PBEsol on r²SCAN geometries run on cubic SZn (No. 216), cobalt replacing zinc at the intrinsic stacking fault on the (111) plane, q = 0 (remark: not checked against measurements) finished: ΔE_seg (site adjacent to the fault plane, nearest position, negative = segregation favored) = 0.043 eV, ΔE_seg (most favorable site near the fault, negative = segregation favored) = 0.002 eV
HSE06 run on orthorhombic RhSiTa (No. 62), DFT-r2SCAN optimised structure, b0 < a0 < c0 finished: specific Sharvin conductance, (001) plane = 0.121 ×10¹⁵ S/m², specific Sharvin conductance, (100) plane = 0.116 ×10¹⁵ S/m², specific Sharvin conductance, (010) plane = 0.153 ×10¹⁵ S/m², specific Sharvin conductance, (110) plane = 0.143 ×10¹⁵ S/m², specific Sharvin conductance, (101) plane = 0.116 ×10¹⁵ S/m², specific Sharvin conductance, (011) plane = 0.148 ×10¹⁵ S/m²
HSE06 run on rutile O2Ti, Ti monovacancy, charge -3, spin 1/2, about C1 symmetry, nucleus: O with 2 Ti at 1.75 to 1.85 Å, 2.8 Å from the atom with the most spin (remark: this charge is never the stable one) finished: ¹⁷O principal hyperfine coupling constant (smallest in magnitude) = -0.53 MHz, principal component of A(¹⁷O) with the second-largest magnitude = -0.76 MHz, principal component of A(¹⁷O) with the largest absolute value = -11.0 MHz, core spin-polarisation contribution to A_iso(¹⁷O) = 3.21 MHz
HSE06-D3//r²SCAN+rVV10 run on GaEt3 adsorbed on α-cristobalite SiO2(101) with 4.9 single silanols per nm², molecularly adsorbed at 0.61 per nm² (remark: the same calculation in r2SCAN+rVV10 missed its lab check) finished: binding energy to the surface (negative if bound) = -1.01 eV